Task: estimate the r2SCAN+D3(BJ)-ATM result for InGaF₆ [R3̄].
Answer: ΔE_f -2.87 eV per atom

Q: What does MACE-MPA-0 (machine-learned potential) give for Ba₂Zn₂Se₃S [Pm]?
A: The ΔE_f is -1.30 eV per atom.

Task: estimate the PET-OMat-S (machine-learned potential) result for Zr₃VNi₈Ga₄ [Pm3̄m].
Answer: ΔE_f -0.49 eV per atom

Q: What does r2SCAN give for Ga₆NP₄As [R3]?
A: The ΔE_f is -0.43 eV per atom.

Task: estimate the r2SCAN result for Ba₃Pd₂Ga₂ [Immm].
Answer: ΔE_f -0.57 eV per atom

Task: estimate the LDA result for PdAu₅InSb [Amm2].
Answer: ΔE_f -0.11 eV per atom

Task: estimate the PBEsol result for TiTaMo2 [Cmcm].
Answer: ΔE_f -0.12 eV per atom

Task: estimate the r2SCAN result for SrPbSe2 [P4/mmm].
Answer: ΔE_f -1.54 eV per atom

Q: What does r2SCAN give for NiCo₃Ru [Cmcm] (remark: doubtful: it includes the strain energy of another functional's geometry)?
A: The ΔE_f is 0.13 eV per atom.

Task: estimate the r2SCAN+D3(BJ) result for Sc3In2Al3N8 [R3m].
Answer: ΔE_f -1.30 eV per atom

Q: What does r2SCAN give for Y₅S₆ [C2/m]?
A: The ΔE_f is -2.39 eV per atom.

Q: What does rMS-RPBEl give for rubidium aluminate (RbAlO₂) [I4̄2d] (remark: doubtful: it includes the strain energy of another functional's geometry)?
A: The ΔE_f is -2.41 eV per atom.

Q: What does r2SCAN give for KNaRu2O6 [C2/c] (remark: not the ground state)?
A: The ΔE_f is -1.31 eV per atom.

Task: estimate the PET-OMat-S (machine-learned potential) result for Sc₃Rh₄Cu [R3̄m].
Answer: ΔE_f -0.77 eV per atom

Task: estimate the PBEsol result for ZnInPS [R3m].
Answer: ΔE_f -0.45 eV per atom

Q: What does r2SCAN+D4+SOC give for a free-standing 2D crystal of In₆Ga₂TeSe₇ [Cm] (1-layer-thick film) (remark: doubtful: it includes the strain energy of another functional's geometry)?
A: The ΔE_f is -0.58 eV per atom.

Task: estimate the r2SCAN result for Ti3C2N [Immm].
Answer: ΔE_f -1.39 eV per atom

Task: estimate the MACE-MPA-0 (machine-learned potential) result for Pd₃Au₃InSb [Pm].
Answer: ΔE_f -0.26 eV per atom

Task: estimate the PBEsol result for TiTaNi₂Al₄ [Pmm2].
Answer: ΔE_f -0.33 eV per atom

Task: estimate the PET-OMat-S (machine-learned potential) result for Nb₆InS₈ [P3].
Answer: ΔE_f -1.03 eV per atom

Q: What does HSE06 give for CoPdAs₆ [C2/m] (remark: doubtful: it includes the strain energy of another functional's geometry)?
A: The ΔE_f is -0.26 eV per atom.

Q: What does vdW-DF3-opt1 give for CsSnBi [P6₃mc] (remark: doubtful: it includes the strain energy of another functional's geometry)?
A: The ΔE_f is -0.35 eV per atom.

Task: estimate the r2SCAN result for Cs₆K₄AgAuBi₄ [C2/m].
Answer: ΔE_f -0.53 eV per atom

Task: estimate the r2SCAN result for Ca₈Rh [Fm3̄m].
Answer: ΔE_f -0.14 eV per atom